Simulation summary

monoclinic HfO2 in P21/c, N on O's site next to interstitial H, on the O site with 3 Hf neighbours at a mean 2.08 Å, net spin 1 μB at charge +3 and 0 μB at charge +2, in a metastable form at charge +2 by HSE06 + one-dimensional multiphonon theory (remark: one charge is never the lowest (negative U); it has rearranged away from the named sites; the pair isn't bound at some charges; the host also self-traps holes; from an extrapolated curve; the repulsion is overstated; such values missed their lab check badly, and real capture can be far faster) -> direct MPE hole capture cross section at room temperature (initial charge +2) 1e-20 cm², direct MPE hole capture cross section at 150 K (initial charge +2) 2.9e-22 cm², direct MPE hole capture cross section at 450 K (initial charge +2) 5e-20 cm², hole capture coefficient Cp at room temperature by direct multiphonon capture, initial charge state +2 6.7e-14 cm³/s, thermal activation energy of σp near 300 K, hole capture by the defect in charge state +2 0.11 eV
4H-SiC in P63mc, interstitial Fe, net spin 3 μB at charge +1 and 2 μB at charge 0, in a metastable form at charge 0 by HSE06 + one-dimensional multiphonon theory (remark: other routes probably dominate; depends on where the coupling is taken; such values missed their lab check badly, and real capture can be far faster) -> σn (direct multiphonon, 300 K, q = +1) 1e-18 cm², σn (direct multiphonon, 150 K, q = +1) 1.4e-18 cm², σn (direct multiphonon, 450 K, q = +1) 1.1e-18 cm², electron trapping coefficient at room temperature via direct multiphonon emission, trap charge state +1 prior to capture 2e-11 cm³/s, Eσ for electron capture near 300 K, initial charge state q = +1 0.00 eV